Computed values

## orthorhombic W2SiC in Imm2
PBEsol results
frequency of the lowest Γ-point optical mode (negative values denote imaginary frequencies): 155.3 1/cm

## MgCd3Hg2Te6 in P3m1, +3.6% uniaxial strain along [1-100]
MACE-MPA-0 (machine-learned potential) results
frequency of the lowest Γ-point optical mode (negative values denote imaginary frequencies): 16.66 1/cm

## B2 NiAl in Pm-3m, +1.5% shear strain between [110] and [001]
HSE06 results
frequency of the lowest Γ-point optical mode (negative values denote imaginary frequencies): 281.7 1/cm

## orthorhombic AlIn2BAs4 in Amm2, ε_biax = +0.75% in the (001) plane
r2SCAN results
frequency of the lowest Γ-point optical mode (negative values denote imaginary frequencies): 48.78 1/cm

## hexagonal Mn3Ir3CrV in P-6m2, uniaxial strain ε = -1% along [11-20]
PBEsol results
frequency of the lowest Γ-point optical mode (negative values denote imaginary frequencies): 103.9 1/cm

## orthorhombic Cr3V in Immm
HSE12s results
frequency of the lowest Γ-point optical mode (negative values denote imaginary frequencies): 227.8 1/cm

## F in R-3m, at 3 GPa
HSE06+D3 results
frequency of the lowest Γ-point optical mode (negative values denote imaginary frequencies): 30.32 1/cm

## Cd2Zn3SSe4 in R3m, -4.5% biaxial strain in the (11-20) plane
HSE06 results
frequency of the lowest Γ-point optical mode (negative values denote imaginary frequencies): 26.09 1/cm

## orthorhombic Sn3CdO4 in Pmm2, with the lattice vectors of MgSn3O4
r2SCAN+rVV10 results
frequency of the lowest Γ-point optical mode (negative values denote imaginary frequencies): 74.17 1/cm

## orthorhombic AuLuOSe in Cmme
PBEsol results
frequency of the lowest Γ-point optical mode (negative values denote imaginary frequencies): 22.24 1/cm

## rhombohedral HgCdS2 in R3m, external pressure of 1.5 GPa
HSE06 results
frequency of the lowest Γ-point optical mode (negative values denote imaginary frequencies): 23.49 1/cm

## trigonal IrSnNaH6 in P3m1, with the lattice vectors of NaPbIrH6
PBEsol results
frequency of the lowest Γ-point optical mode (negative values denote imaginary frequencies): 45.66 1/cm
mean electronic dielectric constant ε_∞: 7.250
static refractive index n(0) averaged over directions: 2.692
double refraction (n_e − n_o): -0.388

## rhombohedral PbCaAg2Br6 in R3
HSE06 results
frequency of the lowest Γ-point optical mode (negative values denote imaginary frequencies): 32.43 1/cm

## CdGaSbSe in R3m
SevenNet-l3i5 (machine-learned potential) results
frequency of the lowest Γ-point optical mode (negative values denote imaginary frequencies): 39.26 1/cm

## monoclinic MoW2S6 in Cm, ε_biax = +1.2% in the (001) plane
r2SCAN+D3(BJ) results
frequency of the lowest Γ-point optical mode (negative values denote imaginary frequencies): 112.3 1/cm

## tetragonal AlB4N5 in I-4m2, uniaxial strain ε = -2% along [110]
PBEsol results
frequency of the lowest Γ-point optical mode (negative values denote imaginary frequencies): 236.2 1/cm
κ_l,avg (300 K): 258.5 W/(m·K)
300 K lattice thermal conductivity (LTC) transverse to the c axis: 319.3 W/(m·K)
Tr(κ_L)/3 at 300 K with zero isotopic mass variance: 299.9 W/(m·K)